At the r2SCAN meta-GGA level, the (110) surface of alpha-MoSi2 (space group I4/mmm) shows an adsorption energy of F by r2SCAN of -0.96 eV.